First-principles data

Crystal; Symmetry; System; Functional; Remark; Result
N6Nb4TaV; No. 146; Fe_V, 1 of 4 replaced; HSEsol; -; "net spin moment of the cell 2.641 μB; largest spin moment on one atom 3.379 μB"
Co2F6Pb; No. 162; O_i×, 27-site supercell; BLYP; -; "net spin moment of the cell 20 μB; largest spin moment on one atom 2.864 μB"
GaTaO4 (gallium orthotantalate); No. 30; V_Ga×, 24-site supercell; AM05; -; "net spin moment of the cell 3 μB; largest spin moment on one atom 0.566 μB"
PdTe4V; -; Cr_V in a sheet, 1 of 6 replaced; HISS; -; "net spin moment of the cell 9.097 μB; largest spin moment on one atom 3.120 μB"
MnTe; I-4m2; Sb substituting for Te, 1 in 16; HSE; doubtful; net spin moment of the cell 1 μB
BPSe4; No. 16; As_Se (site 1 of 2), 1 of 32 replaced; vdW-DF-C09; -; "net spin moment of the cell 0.997 μB; largest spin moment on one atom 0.207 μB"
BiCr4Se8; No. 166; B_i×, 26-site supercell; HSE; -; "net spin moment of the cell 23.24 μB; largest spin moment on one atom 3.299 μB"
BiNaO6Zr2; No. 12; Na_i×, 30-site supercell; GGA-PBEsol; -; "net spin moment of the cell 1 μB; largest spin moment on one atom 0.145 μB"
fluorite plutonium(IV) oxide; -; Cl_O, 1 of 16 replaced; TM; -; "net spin moment of the cell 33 μB; largest spin moment on one atom 4.305 μB"
Ca2N3V; No. 36; C_N (4-fold site), 1 of 18 replaced; DFT-LDA; -; "net spin moment of the cell 1 μB; largest spin moment on one atom 0.515 μB"
LiLa2FeO6; R-3; Lu substituting for La, 12.5% Lu; r²SCAN; not the ground state; "net spin moment of the cell 12 μB; largest spin moment on one atom 2.453 μB"
Lu2MgO6Ti; No. 14; Li_i×, 40-site supercell; AM05; -; "net spin moment of the cell 1 μB; largest spin moment on one atom 0.438 μB"